DFT results

With HSE06, we obtain for the (010) surface of Al2NP in Cm (3.5 Å film) an electron affinity of 2.9 eV. With PBEsol, we obtain for a 2D form of ordered HfS₀.₅Se₁.₅ an electron affinity of 5.1 eV.